Compound, Symmetry, System, Theory, Remark, Result, measured
Ti₅C₂N₃, "R3̄m, rhombohedral", +1% biaxial strain in the (0001) plane, MACE-MPA-0 (machine-learned potential), -, "energy relative to the unstrained cell 3.214 meV/atom; mean in-plane stress, positive in tension 5.172 GPa", -
bcc Ag, -, -, r²SCAN, -, density 10.24 g/cm³; mean distance to the nearest neighbour 2.833 Å; lattice constant a 3.271 Å; mean distance from the Ag site to its 8 nearest neighbours 2.833 Å, "Ag (Fm-3m): density = 10490 kg/m³, or 10.49 g/cm³ (>99% pure)"
Hf₃Mo₂Ga₃, "P6₃/mcm, hexagonal", -, PET-OMat-S (machine-learned potential), -, volume 18 Å³/atom, -
In₂NAs, "Pmn2₁, orthorhombic", +3.6% biaxial strain in the (001) plane, PBE+D3(BJ), doubtful, energy relative to the unstrained cell 21.68 meV/atom, -